Computed values

We ran DFT-r2SCAN on Na3POS3 (space group Cmc21) and found that its highest longitudinal piezoelectric constant e is 0.34 C/m², its maximum d_33 over all directions is 9.1 pC/N, its maximum shear piezoelectric response d_shear is 12.7 pC/N, its unsigned hydrostatic piezo coefficient d_h is 0.2 pC/N, its maximum g_33 over all directions is 163 mV m/N and its largest squared thickness coupling factor is 3.9 %.
When NiMnTi₂O₆ (space group R3) is calculated with r²SCAN+U and HSE06, the highest longitudinal piezoelectric constant e is 0.32 C/m², the maximum d_33 over all directions is 1.9 pC/N, the maximum shear piezoelectric response d_shear is 3.5 pC/N, the unsigned hydrostatic piezo coefficient d_h is 0.5 pC/N, the maximum g_33 over all directions is 13.4 mV m/N and the largest squared thickness coupling factor is 0.3 %.
We ran r²SCAN+U and HSE06 on Fe-langasite Sr₃Fe₃TaSi₂O₁₄ and found that its highest longitudinal piezoelectric constant e is 0.43 C/m², its maximum d_33 over all directions is 7.3 pC/N, its maximum shear piezoelectric response d_shear is 14.7 pC/N, its unsigned hydrostatic piezo coefficient d_h is 0.0 pC/N, its maximum g_33 over all directions is 62.3 mV m/N and its largest squared thickness coupling factor is 1.2 %.
When tungsten(IV) selenide (space group P-6m2) is calculated with r²SCAN+rVV10 and r²SCAN, the highest longitudinal piezoelectric constant e is 0.17 C/m², the maximum d_33 over all directions is 1.1 pC/N, the maximum shear piezoelectric response d_shear is 2.2 pC/N, the unsigned hydrostatic piezo coefficient d_h is 0.0 pC/N, the maximum g_33 over all directions is 8.5 mV m/N and the largest squared thickness coupling factor is 0.1 %.
When CaBi₂TiO₆ (space group R3) is calculated with DFT-r2SCAN, the highest longitudinal piezoelectric constant e is 4.09 C/m², the maximum d_33 over all directions is 152 pC/N, the maximum shear piezoelectric response d_shear is 303 pC/N, the unsigned hydrostatic piezo coefficient d_h is 34.0 pC/N, the maximum g_33 over all directions is 127 mV m/N and the largest squared thickness coupling factor is 34.5 %.
When Au₃P₁₁ (space group Cm) is calculated with DFT-r2SCAN, the highest longitudinal piezoelectric constant e is 0.45 C/m², the maximum d_33 over all directions is 4.5 pC/N, the maximum shear piezoelectric response d_shear is 4.5 pC/N, the unsigned hydrostatic piezo coefficient d_h is 3.7 pC/N, the maximum g_33 over all directions is 34.4 mV m/N and the largest squared thickness coupling factor is 1.4 %.
When Mg4P6ON12 (space group I-43m) is calculated with DFT-r2SCAN, the highest longitudinal piezoelectric constant e is 0.23 C/m², the maximum d_33 over all directions is 1.2 pC/N, the maximum shear piezoelectric response d_shear is 2.0 pC/N, the unsigned hydrostatic piezo coefficient d_h is 0.0 pC/N, the maximum g_33 over all directions is 17.3 mV m/N and the largest squared thickness coupling factor is 0.3 %.
When K₃SbO₃ (space group P2₁3) is calculated with DFT-r2SCAN, the highest longitudinal piezoelectric constant e is 0.08 C/m², the maximum d_33 over all directions is 3.3 pC/N, the maximum shear piezoelectric response d_shear is 5.7 pC/N, the unsigned hydrostatic piezo coefficient d_h is 0.0 pC/N, the maximum g_33 over all directions is 52.7 mV m/N and the largest squared thickness coupling factor is 0.3 %.